Simulation summary

As measured, LiCa2Mn2Si5O14(OH) (P-1) has a density of 3.27 g/cm³ (lithiomarsturite, calculated from X-ray cell).
Q: What does r2SCAN+U give for lithiomarsturite (LiCa2Mn2Si5O14(OH))?
A: The density is 3.25 g/cm³ and the energy above competing phases is -8 meV/atom.

When P2O5 (amorphous) is measured, the shear modulus is 12.1 GPa and the Young's modulus is 31.4 GPa.
Q: What does r2SCAN meta-GGA give for P2O5 [Fdd2]?
A: The shear modulus is 25 GPa and the Young's modulus is 64 GPa.

Q: What does r2SCAN meta-GGA give for orthorhombic LiYCo2Al2 [Imm2, #44]?
A: The shear modulus is 44 GPa and the Young's modulus is 112 GPa.

Q: What does r2SCAN meta-GGA give for orthorhombic CaIr5Si3 [Cmcm, #63]?
A: The density is 12.23 g/cm³, the energy above competing phases is 192 meV/atom, the cohesive energy is 6.38 eV/atom and the states at Fermi level is 0.49 per eV per atom.